DFT results

orthorhombic Zr4InN2 (space group Cmcm), Cd dopant on an In site (Cd_In), 1 in 4 by HISS -> density of states within about 0.4 eV of the Fermi level 0.286 states/eV per atom
rhombohedral Sc4Ru2NiGa (space group R-3m) by r2SCAN+SOC -> density of states within about 0.4 eV of the Fermi level 0.499 states/eV per atom
cubic LiSr2RuO6 (space group Fm-3m), neutral Ru-on-Li antisite (Ru_Li), 40-atom cell, from the pure elements by optB88-vdW (remark: doubtful: it includes the strain energy of another functional's geometry) -> formation energy 0.73 eV
tetragonal LaIrRhSnP (space group P4/nmm) by r2SCAN+SOC -> volume 18.9 Å³ per atom
monoclinic CsGaSe2 (space group C2/c), As dopant on a Se site (As_Se), 1 in 16 by GGA-PBEsol -> net spin moment of the cell 1 μB, largest spin moment on one atom 0.387 μB
monoclinic La4Ir2Rh (space group C2/m) by GGA-PBEsol -> formation energy -0.60 eV per atom
cubic TaPdCu4 (space group F-43m), neutral Pd vacancy (V_Pd), 24-atom cell by r²SCAN -> mean outward shift of the defect site's first shell of neighbours -0.012 Å, largest shift of a host atom 0.020 Å
(010)-oriented monoclinic Ag2HgGeS3Se surface (space group Cm), 7.9 Å film by HSE -> calculated smallest direct gap 2.486 eV
orthorhombic Y3O4Cl (space group Cmcm), neutral Cl vacancy (V_Cl), 32-atom cell, from the pure elements by optB86b-vdW (remark: doubtful: it includes the strain energy of another functional's geometry) -> formation energy 4.76 eV
(110)-oriented cubic CaYIr surface (space group F-43m), 11.9 Å film by N12-SX -> calculated band gap 0.00 eV
(100)-oriented tetragonal YCo2Ge2 surface (space group I4/mmm), 7.8 Å film by vdW-DF3-opt1 -> work function 4.55 eV
tetragonal CaRh2GaGe (space group I4mm), neutral Rh vacancy (V_Rh), 25-atom cell by AM05 -> density of states within about 0.4 eV of the Fermi level 0.479 states/eV per atom
trigonal Sc3GaAl2N6 (space group P3m1), C dopant on a N site (C_N) (site 6 of 6), 1 in 18 by r²SCAN -> substitution energy 3.79 eV
TaNbMoAl9 (space group Fmm2), neutral H interstitial, 36-atom cell by r²SCAN -> density of states within about 0.4 eV of the Fermi level 0.297 states/eV per atom
Sr4PbS5 (space group I4/mmm) by GAM -> mean electron effective mass 0.27 electron masses
orthorhombic Ta8Pt (space group Fmmm), Zr dopant on a Ta site (Zr_Ta) (next to 8 Ta), 1 in 32 by r²SCAN -> substitution energy 0.55 eV